NbBPb2 in R3m by PBEsol -> ΔHf 0.31 eV per atom
ordered NbW₀.₅Mo₀.₅Se₄ in Imm2, (010)-plane biaxial strain: +3% by PBE+D3(BJ) -> unit-cell parameter a 3.449 Å, b-axis length 24.97 Å, c 5.976 Å, volumetric mass density 7.081 g/cm^3, average nearest-neighbor distance 2.582 Å, minimum first-shell coordination distance d_min of W 2.560 Å
In₅ScN₆ in Pmm2 by GFN1-xTB (tight binding) -> volume 14.5 A^3/atom
Cs₃Bi₇Se₁₂ in Cm, -1% strain applied along the [100] axis by PBE -> calculated lowest direct bandgap 0.580 eV